1. BaPt (space group P63/mmc), r2SCAN structure: LAK + Boltzmann transport with a constant mean free path (remark: the same calculation in r2SCAN missed its lab check) Hall carrier density at 295 K from the absolute value of the average Hall coefficient 4.42 ×10²² cm⁻³, ratio of Hall mobility to mean free path (in nm) at 295 K 0.300 cm²/(V s)
2. PbNb3S6 (space group P63/mcm), r2SCAN structure: r²SCAN + spin-orbit coupling + Boltzmann transport with a constant mean free path (remark: the same calculation in r2SCAN missed its lab check; so anisotropic that a polycrystal's value can lie far from the mean; numerically unsure, as it hardly conducts in one direction) Hall carrier density at 295 K from the absolute value of the average Hall coefficient 0.549 ×10²² cm⁻³
3. L12 Pt3Ga, r2SCAN structure: LAK + Boltzmann transport with a constant mean free path (remark: the same calculation in r2SCAN missed its lab check; the lattice has imaginary phonons at 295 K in one or more functionals) Hall carrier density at 295 K from the absolute value of the average Hall coefficient 2.65 ×10²² cm⁻³, ratio of Hall mobility to mean free path (in nm) at 295 K 2.14 cm²/(V s)
4. Li9Al4 (space group C2/m), r2SCAN structure, axes b < c < a: HSE06 + Boltzmann transport with a constant mean free path (remark: the same calculation in r2SCAN missed its lab check) Hall carrier density at 295 K from the absolute value of the average Hall coefficient 8.47 ×10²² cm⁻³, ratio of Hall mobility to mean free path (in nm) at 295 K 0.341 cm²/(V s)
5. NbRhP (space group Pnma), r2SCAN structure, axes b < a < c: HSE06 + Boltzmann transport with a constant mean free path (remark: the same calculation in r2SCAN missed its lab check) Hall carrier density at 295 K from the absolute value of the average Hall coefficient 2.42 ×10²² cm⁻³, ratio of Hall mobility to mean free path (in nm) at 295 K 1.48 cm²/(V s)
6. Ni5Ga3Sn2 (space group Cmcm), r2SCAN structure, axes a < c < b: PBEsol + Boltzmann transport with a constant mean free path (remark: the same calculation in r2SCAN missed its lab check; so anisotropic that a polycrystal's value can lie far from the mean) Hall carrier density at 295 K from the absolute value of the average Hall coefficient 5.59 ×10²² cm⁻³, ratio of Hall mobility to mean free path (in nm) at 295 K 0.854 cm²/(V s)
7. NbRuP (space group Pnma), r2SCAN structure, axes b < a < c: LAK + Boltzmann transport with a constant mean free path (remark: the same calculation in r2SCAN missed its lab check; so anisotropic that a polycrystal's value can lie far from the mean) Hall carrier density at 295 K from the absolute value of the average Hall coefficient 4.93 ×10²² cm⁻³, ratio of Hall mobility to mean free path (in nm) at 295 K 0.304 cm²/(V s)
8. LaOsGe3 (space group I4mm), r2SCAN structure: r²SCAN + spin-orbit coupling + Boltzmann transport with a constant mean free path (remark: the same calculation in r2SCAN missed its lab check) Hall carrier density at 295 K from the absolute value of the average Hall coefficient 5.87 ×10²² cm⁻³, ratio of Hall mobility to mean free path (in nm) at 295 K 0.524 cm²/(V s)